Computed values

Within BEEF-vdW, Cd substituting for Al (14-fold site) in tetragonal ScTiNi4Al2 (P4/mmm) (1 out of 8) is found to have an average DOS within approximately ±0.4 eV of the Fermi level of 0.689 states/eV per atom.
Within r²SCAN, a hexagonal Y6AlTe2(10-10) slab (P-62m) (film 21.3 angstroms in thickness) is found to have an average nearest-neighbor distance of 3.097 Å, a slab thickness between the outermost nuclei of 19.45 Å and a minimum interatomic distance of 2.937 Å.
tetragonal Ti2Ni2Cu2InAl (P-4m2) was studied in r²SCAN+SOC, where its average DOS within approximately ±0.4 eV of the Fermi level equals 0.490 states/eV per atom.
Within HSE, the (10-10) surface of NiWP2 (P63/mmc) (11.5 Å film) is found to have a computed E_g of 0.00 eV.
Within GGA-PBEsol, a monoclinic MgCdSeTe(010) slab (Cc) (film 8.8 angstroms in thickness) is found to have an E_vac − E_CBM of 3.83 eV.
In substituting for Sn in tetragonal RuSn2 (I4/mcm) (1 out of 16) was studied in r²SCAN+SOC, where its average DOS within approximately ±0.4 eV of the Fermi level equals 0.638 states/eV per atom.
Within DFT-LDA, Hg substituting for Ga in SrPtGa (P63/mmc) (1 in 8) (remark: doubtful: it includes the strain energy of another functional's geometry) is found to have a substitutional energy of 0.34 eV.
Within GGA-PBEsol, a cubic PdAgZnIn(110) slab (F-43m) (film 9.0 angstroms in thickness) is found to have an electron work function of 4.61 eV.
trigonal HfZrC2 (P-3m1) was studied in r²SCAN, where its average DOS within approximately ±0.4 eV of the Fermi level equals 0.134 states/eV per atom.
Within r²SCAN, orthorhombic CuGe2P3 (Imm2) is found to have a mean atomic volume of 19.1 Å³/atom.
The (010) surface of La4GeP2 (Cmcm) (13.7 Å film) was studied in vdW-DF3-opt2 (remark: doubtful: it includes the strain energy of another functional's geometry), where its specific surface energy equals 1.27 J/m².
Within SOGGA, a tetragonal AgSn4(101) slab (P4/nbm) (film 6.6 angstroms in thickness) is found to have an electron work function of 4.11 eV.
Within HSE, a neutral C vacancy (site 5 of 5) in Si7C5 (Pm) (24-atom cell) is found to have an average DOS within approximately ±0.4 eV of the Fermi level of 0.152 states/eV per atom.
Within HSE, a neutral Au vacancy in Au2In6Sn (P-3m1) (36-atom cell) is found to have an average DOS within approximately ±0.4 eV of the Fermi level of 0.318 states/eV per atom.
Within PET-OMat-S (machine-learned potential), a neutral vacancy on the Pb sublattice in hexagonal La5Pb3S (P63/mcm) (36-atom supercell, elemental reference states) is found to have an energy of formation of 2.46 eV.
a rhombohedral BaIrGa2(11-20) slab (R-3m) (film 12.8 angstroms in thickness) was studied in r²SCAN, where its computed E_g equals 0.00 eV.
tetragonal ZrTa3C4 (I4/mmm) was studied in GGA-PBEsol, where its average DOS within approximately ±0.4 eV of the Fermi level equals 0.295 states/eV per atom.
Within vdW-DF-cx, a tetragonal Ag5Al4(110) slab (I4/mmm) (film 12.3 angstroms in thickness) is found to have an electron work function of 4.29 eV.
tetragonal TiTa4Mo5 (P4/mmm) was studied in PET-OMAD-S (machine-learned potential) (remark: without LO-TO splitting), where its highest Γ-point phonon frequency equals 264 cm⁻¹.
Within DFT-LDA, a neutral Pd-on-Au antisite defect in tetragonal Pd2AuZn3 (P4/mmm) (simulation box of 24 atoms) is found to have an average DOS within approximately ±0.4 eV of the Fermi level of 0.308 states/eV per atom.
Within GGA-PBEsol, an orthorhombic V5MnRu6(010) slab (Cmmm) (film 12.6 angstroms in thickness) (remark: not the ground state) is found to have a specific surface energy of 2.84 J/m².
Within PET-OMat-S+D3(BJ) (machine-learned potential), In substituting for Ga (site 3 of 4) in Ga8PAs7 (P2) (1 in 16) is found to have a substitutional energy of 0.38 eV.
monoclinic CuAg3Bi2O6 (Pc) was studied in HSE, where its electron effective mass equals 1.69 m_e.
Within HSE, a tetragonal Rb2CdF2Cl2(100) slab (I4/mmm) (film 11.4 angstroms in thickness) is found to have an average nearest-neighbor distance of 2.544 Å, a slab thickness between the outermost nuclei of 9.700 Å and a minimum interatomic distance of 2.234 Å.